Simulation summary

r2SCAN+rVV10 gives AuPaI6 [P-1, #2] a nearest-neighbour bond length d(Au–I) of 2.59 Å and a nearest-neighbour bond length d(Pa–I) of 2.91 Å.